DFT results

c-silicon, interstitial Zn (Zn_i), spin-1/2 center with charge +1 and near-Td symmetry by DFT-HSE06 (remark: probably depends on the cell's size) → net spin on all the Si atoms 0.80 electrons, net spin on all the Zn atoms 0.20 electrons
amorphous In-Ga-Zn oxide (In:Ga:Zn = 1:3:2), O atom (of a hydroxyl; neighbours Ga at 1.91 Å (which has 4 O), Ga at 1.95 Å (4 O); H at 0.993 Å; 0.99 Å from the defect) at interstitial H (charge +1; as a hydroxyl; nearest metals Ga at 2.4 Å, Ga at 2.5 Å, Ga at 2.5 Å, Ga at 2.7 Å and In at 3.2 Å) by r2SCAN with half a core hole (remark: such values missed their lab check; a learned potential made the glass) → shift of the onset of the O K-edge absorption (relative to the same atom without the defect) 2.00 eV, shift of the centroid of the O K-edge absorption (relative to the same atom without the defect) 1.38 eV
α-quartz silica in P3_221, O-P pair (O_i–P_Si), ground-state structure at each charge state q by DFT-r2SCAN (remark: not checked against measurements) → lowest principal value of the elastic dipole (positive if it expands the crystal) (charge +1, Fermi level at the valence band top) -3.3 eV, middle principal value of the elastic dipole (positive if it expands the crystal) (charge +1, Fermi level at the valence band top) -1.3 eV, highest principal value of the elastic dipole (positive if it expands the crystal) (charge +1, Fermi level at the valence band top) 10.4 eV
bare monoclinic HfO2(001), ordered monolayer of the sulfonic acid C18H38O3S (R-SO3H → RSO3* + H*, R = octadecyl, H* on a surface anion), 3.79 molecules per nm², 1 per cell by r2SCAN+rVV10 on rev-vdW-DF2 geometries (remark: this kind of calculation missed its lab check; such changes were mostly too negative) → change in work function on coating (the step in the vacuum level, with no band bending) -1.27 eV